CoSr2I6 in C2/m
functional: rVV10
net spin moment: 0.33 μB/atom